We ran DFT (PBE) on the corundum-type In₂O₃ (0001) surface (14.8 Å thick film) and found that its surface energy σ is 1.0 J m⁻².
When the SnGeTe₂ (010) surface (space group Cm) (12.9 Å thick film) is calculated with r2SCAN meta-GGA, the surface energy σ is 0.3 J m⁻².